Computed values

At the LAK on r2SCAN geometries level, a Ga atom (bonded to 5 O at 1.87 to 2.00 Å) in amorphous Ga-Zn oxide (Ga:Zn = 2:1) (defect-free, quenched sample 5) (remark: such values missed their lab check; a learned potential made the glass) shows a ⁷¹Ga quadrupolar coupling constant C_Q of 17.6 MHz.